{"formula": "AlV₄Mo₅", "sg": "P4/mmm", "xc": "PET-OMAD-S (machine-learned potential)", "lowest zone-center optical phonon frequency (negative if imaginary) [cm⁻¹]": 48.98}